tetragonal CaNi₂Sb₂ (#129) was studied in PBEsol+DMFT, where its highest long-lived on-site d-electron moment in the paramagnetic (PM) phase equals 0.085 μ_B, its max. instantaneous d moment equals 0.942 μ_B and its m*/m_band equals 1.267.

rhombohedral Ga₆O (#166) was studied in GGA-PBEsol, where its shear modulus (VRH average) equals 35.09 GPa, its E_Hill equals 87.72 GPa, its elastic tensor component C11 equals 117.9 GPa, its elastic tensor component C12 equals 42.11 GPa, its elastic tensor component C13 equals 25.09 GPa and its elastic tensor component C33 equals 108.1 GPa.

A15 Ta₃Au (#223) (-3% biaxial strain in the (111) plane, other dimensions held) was studied in OFR2, where its DOS within ~0.2 eV of EF equals 1.377 states/eV per atom.

Within GGA-PBEsol, orthorhombic CaB₄O₇ (calcium tetraborate) (#63) (+2.4% biaxial strain in the (001) plane) is found to have a reciprocal of the direction-averaged inverse hole effective mass of 2.707 mₑ, an E_strain of 11.44 meV/atom and a mean in-plane stress (negative in compression) of 9.241 GPa.

Within GGA-PBEsol, SnGe2SiO8 (Cmmm) (+0.8% uniaxial strain along [010]) is found to have a V/N of 9.7 Å^3/atom.

orthorhombic SrCuMg₂F₈ (#65) was studied in MACE-MPA-0 (machine-learned potential) (remark: without LO-TO splitting), where its highest optical phonon frequency at Γ equals 459 cm-1.

trigonal NbPtSTe₃ (#156) was studied in rVV10, where its DOS within ~0.2 eV of EF equals 0.821 states/eV per atom.

tetragonal AuNiP (#129) was studied in WC, where its DOS within ~0.2 eV of EF equals 0.675 states/eV per atom.

Within rVV10, orthorhombic W₃ZrS₆Te₂ (#44) (+2% uniaxial strain along [001], other dimensions held) is found to have a calculated band gap of 0.00 eV.

rhombohedral EuHg (#166) was studied in r²SCAN, where its total magnetic moment per atom equals 3.75 Bohr magnetons per atom.

Within SevenNet-0 (machine-learned potential), tetragonal LaAg₂InO₂Se₂ (#99) is found to have a lowest q = 0 optical phonon frequency ν_opt (minus sign if imaginary) of -30.99 cm-1.

Within optB88-vdW, rhombohedral LaTlS₂ (#166) is found to have a V/N of 29.6 Å^3/atom.

Within LDA, tetragonal Fe₅GaSn₂ (#139) (remark: doubtful: it relaxed to a cell whose proportions differ from the given one's by over 8%; without LO-TO splitting) is found to have a highest optical phonon frequency at Γ of 340 cm-1.

Na5CuO2Te (P4/mmm) was studied in GGA-PBEsol, where its calculated band gap equals 1.42 eV.

trigonal CdBe₇S₅Se₃ (#156) was studied in r²SCAN, where its V/N equals 16.7 Å^3/atom.

trigonal HfVS₃Te (#156) (+3% biaxial strain in the (0001) plane) was studied in GGA-PBEsol, where its DOS within ~0.2 eV of EF equals 0.461 states/eV per atom, its spin polarization near EF equals 80.33 % and its highest spin moment of any atom equals 1.274 μ_B.

Within r²SCAN, monoclinic Hf₂Zr₂RuRh₃ (#8) is found to have a DOS within ~0.4 eV of EF of 0.435 states/eV per atom and an energy difference ΔE with respect to the Amm2 arrangement having 40% dissimilar-atom pairs of 15.80 meV/atom.

H-type lanthanum disilicate (#2) (+0.8% uniaxial strain along [010]) was studied in AM05, where its calculated band gap equals 4.75 eV.

hcp Ru (P63/mmc) (+3.38% shear strain between [1-100] and [0001]) was studied in SCAN, where its DOS within ~0.2 eV of EF equals 0.768 states/eV per atom and its average Fermi velocity equals 6.723 10⁵ m/s.

scheelite lutetium niobate (+2.4% biaxial strain in the (001) plane) was studied in GGA-PBEsol (remark: doubtful: two programs disagree under PBEsol), where its E_strain equals 13.65 meV/atom.

Cd6STe5 (P3m1) was studied in MACE-MPA-0 (machine-learned potential), where its V/N equals 35.1 Å^3/atom.

Within SCAN, orthorhombic KLaHf₂O₆ (#38) is found to have a reciprocal of the direction-averaged inverse hole effective mass of 1.364 mₑ.

Within r²SCAN, B6NAs5 (Pmm2) is found to have a reciprocal of the direction-averaged inverse hole effective mass of 0.228 mₑ.

PtAg5 (P-62m) was studied in BEEF-vdW, where its ΔHf equals 0.00 eV atom⁻¹.